the Rh(CH3)(PF3)2···Al(CH3)2Cl product complex formed by gas-phase ligand exchange between RhCl(PF3)2 and Al(CH3)3 (spin multiplicity 1) was studied in ωB97X-D3(BJ), where its Al–Cl distance (bond formed in the reaction) equals 2.13 Å and its Mayer bond order of the Al–Cl bond formed in the reaction equals 1.10.